Simulation summary

We ran HSE06 hybrid DFT on N on Se's site beside N on Se's site across the layer in free-standing monolayer 2H-MoSe2 (remark: a charge is only barely stable; such values missed their lab check) and found that its transition level ε(0/1-) measured from the VBM is 1.75 eV, its transition level ε(0/1-) measured down from the CBM is 0.22 eV, its position of the 0/-1 defect transition level relative to E_vac is -3.97 eV, its transition level ε(1-/2-) measured from the VBM is 1.78 eV, its transition level ε(1-/2-) measured down from the CBM is 0.20 eV and its position of the -1/-2 defect transition level relative to E_vac is -3.94 eV.